Computed values

monoclinic HfO2, O-site Se (SeO), in its lowest form at each charge | r²SCAN (remark: the supercell may bias an open shell's anisotropy; not checked against measurements) | minimum eigenvalue of the elastic dipole tensor P(q = -1), electron chemical potential at the VBM (positive for a defect that expands the host) 3.7 eV | P_2 (principal elastic dipole components ordered P_1 ≤ P_2 ≤ P_3, positive = expansive), q = -1, E_F = E_VBM 14.2 eV | largest principal value of the elastic dipole tensor in charge state -1 with the Fermi level at the VBM (positive for lattice expansion) 27.9 eV